Simulation summary

At the MACE-MPA-0 (machine-learned potential) level, Rh$_4$InSn$_6$ (space group I$\bar{4}$2m, tetragonal) shows a bulk modulus B of 108 GPa.